r2SCAN on r2SCAN+rVV10 geometries gives a Sn atom (in C4H12N2Sn, which has no bond to the surface; bonded to 2 N) of reacted Sn(NMe2)4 (split into C4H12N2Sn (with no bond to the surface), C2H6N (on Si) and C3H9N (with CH3 from the slab, with no bond to the surface)) on α-cristobalite SiO2(101) with 2.4 OSiMe3 and 2.4 OH per nm² (coverage 0.61 per nm²) (remark: one of several forms of this termination; other products may be lower) a Bader charge of Sn (ground state) of 1.16 e, a Bader charge of Sn (with the core hole, counting its charge) of 1.54 e and an adsorbate's gain of Bader electrons with the core hole (which overstates the charge transfer) of 0.13.